{"formula": "PtAgAsS2(150) surface", "sg": "Cmc21", "xc": "r²SCAN", "surface energy σ [J/m2]": 0.68}
{"formula": "ruarsite (RuAsS)", "sg": "P21/c", "case": "(001)-oriented surface", "xc": "r2SCAN+rVV10", "surface energy σ [J/m2]": 1.51}
{"formula": "beta-Pd3Mg(111) surface", "xc": "r²SCAN", "surface energy σ [J/m2]": 1.37}
{"formula": "CaLaGe3", "sg": "Cmcm", "case": "(131) surface", "xc": "r²SCAN", "surface energy σ [J/m2]": 0.58}